DFT results

| Compound | Case | Functional | Remark | d_W-O [Å] | Minimum W–W bond length [Å] | max. W-W bond distance [Å] | Surface–adsorbate W–O bond length [Å] |
|---|---|---|---|---|---|---|---|
| W(110) with one threefold-site O atom per two top-layer W atoms (2×1 periodicity) | surface W atom (bonded to O and 10 W, and to O of the adsorbate; 1.0 Å below the adsorbate-free surface's top heavy atom; one of 2 alike) beside the adsorbed product of the step MoO2Cl2 → MoO2Cl* + Cl*, coverage 0.88 per nm² | r²SCAN+rVV10 | the product may have lower forms | 2.12 | 2.64 | 3.31 | 2.04 |